Relaxed structures from a DFT study of these cases:
- bis(ethylcyclopentadienyl)ruthenium adsorbed on a full inhibitor layer of 3-hexyne (bound by hexyne + H* → C6H11*; 2.8 per nm²) on wurtzite CoO(0001) with 5.7 bridging OH per nm² (a model of cobalt's native oxide)
- the reaction Ru(EtCp)2 → C14H17Ru* + H* (by C-H scission, and then H2O leaves to the gas; Ru(EtCp)2 = bis(ethylcyclopentadienyl)ruthenium) at a full inhibitor layer of 3-hexyne (bound by hexyne + H* → C6H11*; 2.8 per nm²) on wurtzite CoO(0001) with 5.7 bridging OH per nm² (a model of cobalt's native oxide)
- the reaction O-[C6H11]* + Ru(EtCp)2 → O-Ru(EtCp)* + [C6H11]EtCp (Ru(EtCp)2 = bis(ethylcyclopentadienyl)ruthenium) at a full inhibitor layer of 3-hexyne (bound by hexyne + H* → C6H11*; 2.8 per nm²) on wurtzite CoO(0001) with 5.7 bridging OH per nm² (a model of cobalt's native oxide)
- the reaction O-H* + Ru(EtCp)2 → O-Ru(EtCp)* + EtCpH (Ru(EtCp)2 = bis(ethylcyclopentadienyl)ruthenium) at a full inhibitor layer of 3-hexyne (bound by hexyne + H* → C6H11*; 2.8 per nm²) on wurtzite CoO(0001) with 5.7 bridging OH per nm² (a model of cobalt's native oxide)
- bis(ethylcyclopentadienyl)ruthenium adsorbed on a full inhibitor layer of 3-hexyne (bound by hexyne + H* → C6H11*; 2.8 per nm²), less one molecule per cell, on wurtzite CoO(0001) with 5.7 bridging OH per nm² (a model of cobalt's native oxide)
- the reaction Ru(EtCp)2 → C14H17Ru* + H* (by C-H scission, and then H2O leaves to the gas; Ru(EtCp)2 = bis(ethylcyclopentadienyl)ruthenium) at a full inhibitor layer of 3-hexyne (bound by hexyne + H* → C6H11*; 2.8 per nm²), less one molecule per cell, on wurtzite CoO(0001) with 5.7 bridging OH per nm² (a model of cobalt's native oxide)
- the reaction O-H* + Ru(EtCp)2 → O-Ru(EtCp)* + EtCpH (Ru(EtCp)2 = bis(ethylcyclopentadienyl)ruthenium) at a full inhibitor layer of 3-hexyne (bound by hexyne + H* → C6H11*; 2.8 per nm²), less one molecule per cell, on wurtzite CoO(0001) with 5.7 bridging OH per nm² (a model of cobalt's native oxide)
- the reaction O-[C6H11]* + Ru(EtCp)2 → O-Ru(EtCp)* + [C6H11]EtCp* (Ru(EtCp)2 = bis(ethylcyclopentadienyl)ruthenium) at a full inhibitor layer of 3-hexyne (bound by hexyne + H* → C6H11*; 2.8 per nm²), less one molecule per cell, on wurtzite CoO(0001) with 5.7 bridging OH per nm² (a model of cobalt's native oxide)

They can include metastable forms and reference structures, such as a clean host or a free molecule. Learned potentials proposed many of the starting structures, and made any amorphous part.

A slab (C32Co48H64O56Ru), relaxed in r2SCAN+rVV10 with the first 40 atoms held:
201
Lattice="12.7368 0 0 -6.3684 11.0304 0 0 0 30" pbc="T T F"
H 1.754 0.906 6
H 8.122 0.905 6.001
H 0.161 3.662 6
H 6.529 3.664 6.001
H -1.429 6.42 6.001
H 4.937 6.42 6
H -3.023 9.176 6.001
H 3.343 9.177 6.001
O 1.616 0.841 6.953
O 7.983 0.842 6.953
O 4.662 0.851 7.036
O 11.029 0.853 7.035
O 0.023 3.599 6.952
O 3.07 3.609 7.035
O 6.391 3.6 6.953
O 9.437 3.61 7.036
O -1.568 6.356 6.953
O 1.477 6.366 7.035
O 4.799 6.357 6.953
O 7.845 6.368 7.035
O -3.161 9.113 6.953
O -0.115 9.124 7.035
O 3.206 9.114 6.953
O 6.253 9.125 7.036
Co -0.131 1.685 7.573
Co 6.237 1.686 7.574
Co -1.722 4.443 7.574
Co 4.645 4.444 7.575
Co -3.314 7.199 7.574
Co 3.053 7.201 7.575
Co -4.906 9.958 7.574
Co 1.461 9.959 7.574
Co 3.227 1.888 7.74
Co 9.595 1.89 7.74
Co 1.635 4.645 7.739
Co 8.002 4.647 7.74
Co 0.044 7.403 7.741
Co 6.411 7.405 7.74
Co -1.549 10.16 7.74
Co 4.818 10.162 7.739
O -0.046 1.835 9.524
O 6.327 1.761 9.524
O -1.638 4.573 9.519
O 4.765 4.575 9.499
O -3.224 7.343 9.509
O 3.155 7.348 9.526
O -4.811 10.134 9.506
O 1.546 10.052 9.522
O 3.231 1.86 9.714
O 9.538 1.879 9.709
O 1.629 4.621 9.699
O 7.965 4.63 9.698
O 0.042 7.356 9.698
O 6.385 7.407 9.69
O -1.554 10.129 9.7
O 4.773 10.172 9.706
Co 1.567 0.942 10.145
Co 6.343 3.62 10.104
Co -0.018 3.686 10.142
Co -1.614 6.431 10.117
Co 4.758 6.418 10.119
Co -3.209 9.201 10.095
Co 7.93 0.857 10.159
Co 3.15 9.184 10.18
Co 6.375 9.253 10.348
Co 4.79 0.914 10.448
Co 11.134 0.986 10.396
Co 3.224 3.716 10.386
Co 9.546 3.722 10.396
Co 1.622 6.453 10.42
Co 7.961 6.478 10.369
Co 0.003 9.185 10.42
O 6.354 3.407 12.005
O 4.836 6.246 12.02
O -1.627 6.356 12.029
O -3.237 9.1 12.005
O 8.008 0.668 12.075
O 1.579 0.867 12.079
O -0.006 3.623 12.064
O 3.214 9.132 12.118
O 3.268 3.759 12.35
O 6.375 9.274 12.322
O 11.087 1.056 12.403
O 9.498 3.777 12.4
O 1.653 6.45 12.399
O 7.913 6.481 12.353
O -0.039 9.14 12.385
O 4.722 0.841 12.456
Co -3.144 7.334 12.744
Co 6.467 1.654 12.817
Co 0.079 1.869 12.809
Co -1.521 4.602 12.757
Co 7.729 4.574 12.849
Co 3.358 7.293 12.777
Co -4.683 10.112 12.762
Co 3.087 1.875 12.887
Co 9.356 1.879 12.892
Co 4.982 4.522 12.857
Co 6.247 7.368 12.89
Co 1.642 9.966 12.899
Co 4.702 10.166 12.856
Co 1.533 4.551 13.04
Co -0.118 7.248 13.047
Co -1.763 9.952 13.057
O 1.542 2.648 14.062
O -0.152 5.368 14.092
O 4.767 7.703 14.12
O -1.808 8.02 14.082
O 7.847 2.072 14.189
O 6.356 4.83 14.23
O -3.467 10.434 14.356
H 2.48 8.502 14.579
H 4.69 8.526 14.625
H 7.659 2.857 14.719
O 4.237 10.391 14.781
H 1.68 2.653 15.017
H 4.886 2.87 15.045
H -0.289 5.367 15.043
H -2.03 8.228 15.002
H 7.084 9.346 14.951
C 2.063 9.44 14.966
H 9.476 4.663 15.055
H 4.303 5.676 15.18
H -0.059 9.164 15.164
C 3.051 10.375 15.303
H 3.944 1.416 15.474
C -3.705 9.941 15.581
H 5.692 1.459 15.735
H 0.614 0.702 15.81
C 4.776 2.058 15.774
C 0.825 9.219 15.805
H 1.047 7.071 15.917
C -5.154 9.651 15.882
C 8.949 4.903 15.971
H -3.72 7.144 16.033
Ru 6.808 5.252 16.083
H 9.866 1.222 16.157
C 4.59 5.596 16.222
H -1.72 10.087 16.2
H 8.169 0.772 16.291
H 0.21 3.391 16.338
C 9.187 0.39 16.366
H 5.609 7.551 16.411
C 8.705 6.214 16.488
C -2.718 9.764 16.489
H 0.652 10.062 16.478
C -5.867 10.867 16.469
C 0.909 7.915 16.602
H 7.491 8.805 16.567
H 5.804 10.68 16.573
H 8.312 2.903 16.775
C 8.329 3.98 16.874
H 2.647 5.516 16.942
C 5.281 6.633 16.884
C 4.545 2.639 17.168
C 2.103 2.987 17.243
C 3.329 3.53 17.212
H 0.86 4.744 17.244
C 3.589 5.009 17.208
H -0.002 7.735 17.181
H 2.063 1.898 17.273
C 0.759 3.654 17.255
H 1.763 7.919 17.287
H 0.924 0.086 17.445
H 5.42 3.232 17.45
C 8.028 6.074 17.741
H 4.08 10.432 17.846
C 3.081 10.865 17.77
H 4.44 1.821 17.886
C -2.866 9.258 17.892
C 7.779 4.699 17.994
H -2.311 8.317 18.016
H 2.363 10.087 18.031
H -3.91 9.016 18.104
C 4.94 6.568 18.305
H -0.263 2.142 18.429
C -0.099 3.222 18.447
H -1.076 3.711 18.422
H 7.713 6.889 18.375
H 9.372 0.631 18.514
C 4.011 5.621 18.533
H -1.327 10.531 18.745
H 3.405 0.13 18.936
C -2.364 10.247 18.944
H 6.873 3.096 19.052
H 5.369 7.209 19.067
H 1.341 5.704 19.225
C 7.278 4.09 19.261
H 0.388 3.471 19.392
H 6.456 4.687 19.663
C 3.386 5.261 19.836
H 9.228 3.375 19.908
H 3.25 4.174 19.888
H -2.407 9.818 19.948
C 2.029 5.947 20.036
H 2.15 7.031 20.053
C 8.402 3.976 20.296
H 8.8 4.961 20.547
H 4.055 5.543 20.654
H 1.566 5.636 20.975
H 8.043 3.508 21.214

A slab (C32Co48H62O55Ru), relaxed in r2SCAN+rVV10 with the first 40 atoms held:
198
Lattice="12.7368 0 0 -6.3684 11.0304 0 0 0 30" pbc="T T F"
H 1.754 0.906 6
H 8.122 0.905 6.001
H 0.161 3.662 6
H 6.529 3.664 6.001
H -1.429 6.42 6.001
H 4.937 6.42 6
H -3.023 9.176 6.001
H 3.343 9.177 6.001
O 1.616 0.841 6.953
O 7.983 0.842 6.953
O 4.662 0.851 7.036
O 11.029 0.853 7.035
O 0.023 3.599 6.952
O 3.07 3.609 7.035
O 6.391 3.6 6.953
O 9.437 3.61 7.036
O -1.568 6.356 6.953
O 1.477 6.366 7.035
O 4.799 6.357 6.953
O 7.845 6.368 7.035
O -3.161 9.113 6.953
O -0.115 9.124 7.035
O 3.206 9.114 6.953
O 6.253 9.125 7.036
Co -0.131 1.685 7.573
Co 6.237 1.686 7.574
Co -1.722 4.443 7.574
Co 4.645 4.444 7.575
Co -3.314 7.199 7.574
Co 3.053 7.201 7.575
Co -4.906 9.958 7.574
Co 1.461 9.959 7.574
Co 3.227 1.888 7.74
Co 9.595 1.89 7.74
Co 1.635 4.645 7.739
Co 8.002 4.647 7.74
Co 0.044 7.403 7.741
Co 6.411 7.405 7.74
Co -1.549 10.16 7.74
Co 4.818 10.162 7.739
O 6.349 1.832 9.528
O -0.079 1.872 9.526
O 4.758 4.538 9.506
O -1.677 4.598 9.515
O -3.204 7.328 9.53
O 3.129 7.32 9.541
O -4.82 10.127 9.504
O 1.594 10.088 9.502
O 3.203 1.823 9.684
O 9.549 1.875 9.696
O 1.598 4.61 9.704
O 7.948 4.638 9.701
O 0.004 7.332 9.71
O 6.377 7.384 9.697
O -1.572 10.141 9.681
O 4.781 10.161 9.705
Co 1.527 0.946 10.121
Co 4.748 6.384 10.106
Co -3.216 9.193 10.1
Co 7.933 0.892 10.161
Co -0.082 3.719 10.167
Co 6.343 3.658 10.217
Co -1.635 6.395 10.238
Co 3.163 9.169 10.174
Co 3.197 3.671 10.338
Co 0.027 9.212 10.303
Co 6.376 9.237 10.348
Co 4.802 0.946 10.387
Co 11.124 0.977 10.402
Co 9.527 3.715 10.393
Co 1.588 6.436 10.426
Co 7.969 6.474 10.389
O 1.475 0.926 12.041
O 4.814 6.16 12.007
O -3.239 9.152 12.014
O 8.01 0.717 12.068
O -0.137 3.761 12.094
O 3.232 9.081 12.109
O 6.425 3.587 12.155
O -1.577 6.279 12.185
O 0.028 9.261 12.243
O 3.18 3.618 12.286
O 9.523 3.732 12.349
O 6.373 9.239 12.33
O 4.823 0.972 12.355
O 11.067 0.998 12.409
O 7.952 6.511 12.387
O 1.568 6.427 12.459
Co -3.086 7.384 12.746
Co -4.725 10.172 12.706
Co 6.524 1.763 12.847
Co -0.011 1.942 12.762
Co 3.366 7.245 12.763
Co 6.23 7.328 12.815
Co -0.116 7.404 12.814
Co 4.844 4.445 12.886
Co 1.491 4.467 12.89
Co 1.707 10.025 12.886
Co -1.678 10.101 12.924
Co 4.696 10.118 12.879
Co 3.051 1.779 12.976
Co 9.371 1.863 12.967
Co 7.89 4.609 12.959
Co -1.588 4.55 13.14
O -1.684 8.282 13.965
O -3.358 10.959 14.028
O 1.332 2.718 14.077
O 4.796 7.493 14.139
O 7.88 1.991 14.264
H 2.955 5.459 14.293
H 2.302 8.567 14.374
H 5.529 3.106 14.732
H 4.804 8.295 14.677
O 7.368 4.947 14.839
O 4.401 10.134 14.841
H 7.88 2.724 14.893
H -1.796 8.287 14.919
H -4.977 9.044 14.912
C 2.101 9.488 14.95
H 11.057 1.822 14.958
H 0.973 2.854 14.967
C 5.144 4.105 14.974
C -1.822 4.085 15.075
H -0.017 9.438 15.115
H 5.165 0.441 15.214
C 3.144 0.012 15.381
C 6.191 4.982 15.351
C 2.848 5.204 15.356
C 10.679 2.706 15.465
H 3.333 3.126 15.452
H 1.805 4.936 15.539
H -3.278 6.711 15.482
C 3.3 10.003 15.495
H 1.116 0.466 15.698
C 3.812 4.074 15.71
H -1.546 6.71 15.839
C 0.843 9.401 15.787
C 4.345 0.283 15.919
H 3.054 6.138 15.883
C -5.017 9.373 15.958
C -2.471 4.861 16.109
H 0.768 7.245 16.053
C -4.505 10.804 16.111
C -2.516 6.349 16.188
H 5.007 6.457 16.345
H 6.728 6.809 16.258
H 6.678 9.302 16.266
C 5.997 6.016 16.433
H 0.757 10.302 16.398
H -4.424 8.674 16.547
C 9.842 2.654 16.627
C 0.7 8.154 16.659
H 3.934 4.049 16.799
H 6.619 1.375 16.934
C 9.597 3.995 17.025
C 3.439 10.33 16.959
H 10.477 0.151 17.061
H 9.446 1.781 17.115
H 1.711 2.408 17.1
H 1.98 0.011 17.169
Ru -1.036 3.588 17.192
H -0.267 8.137 17.171
H 5.08 8.951 17.332
C 4.731 0.387 17.362
H 5.326 2.477 17.363
H 1.474 8.099 17.426
H 2.479 10.577 17.415
H 1.535 5.084 17.499
H 3.495 8.219 17.545
C 5.755 1.501 17.593
C -2.811 6.901 17.577
H -2.679 7.985 17.61
C 0.998 2.914 17.737
C 4.068 9.135 17.692
H -1.196 10.469 17.699
H -0.114 0.281 17.843
C 6.186 5.434 17.837
C 0.916 4.328 17.949
H 9.034 4.296 17.895
H 7.138 4.912 17.921
H -3.837 6.685 17.883
H 3.854 0.552 17.995
H 5.397 4.728 18.098
H -2.14 6.456 18.313
H 6.109 1.516 18.626
C 0.025 2.278 18.577
H 6.171 6.236 18.579
C -0.193 0.815 18.792
H 4.124 9.334 18.763
C -0.1 4.575 18.912
H 11.52 0.665 19.147
C -0.649 3.316 19.299
H -0.38 5.542 19.299
H 1.821 0.358 19.476
C 0.789 0.225 19.806
H -5.756 10.187 19.948
H -1.44 3.158 20.019
H 0.69 0.719 20.775
